When perovskite BaZrO3 with 1 Sc_Zr and 1 Ta_Zr substitutions in 8 formula units (lowest-energy configuration found, zero stress, space group P4/mmm, pseudocubic axes with a ≤ b ≤ c) is calculated with PBEsol on r2SCAN+rVV10 geometries (remark: not checked against measurements; its symmetry isn't settled), the mean Born dynamical charge of oxygen in the a direction is -2.95 e, the site-averaged b-axis Born effective charge of oxygen is -2.95 e and the Born effective charge along c averaged over all O ions is -2.93 e.
When La-doped rutile TiO2 with 1 La replacing Ti and 1 interstitial Li per 16 formula units (lowest-energy configuration found, relaxed to zero stress, space group P1, parent rutile axes with a ≤ b) is calculated with PBEsol on r2SCAN+rVV10 geometries (remark: not checked against measurements; the rutile cell is partly reconstructed; the rutile cell can't hold a distortion that may lower it), the mean Born dynamical charge of oxygen in the a direction is -2.82 e, the site-averaged b-axis Born effective charge of oxygen is -2.87 e, the Born effective charge along c averaged over all O ions is -3.52 e, the mean Born dynamical charge of lithium in the a direction is 1.16 e, the site-averaged b-axis Born effective charge of lithium is 1.21 e and the Born effective charge along c averaged over all Li ions is 1.03 e.
When Mg-doped rock-salt SrO (1 Mg replacing Sr in 16 formula units) (fully relaxed, R3m, pseudocubic setting, a ≤ b ≤ c) is calculated with PBEsol on r2SCAN+rVV10 geometries (remark: not checked against measurements), the mean Born dynamical charge of oxygen in the a direction is -2.42 e, the site-averaged b-axis Born effective charge of oxygen is -2.42 e and the Born effective charge along c averaged over all O ions is -2.42 e.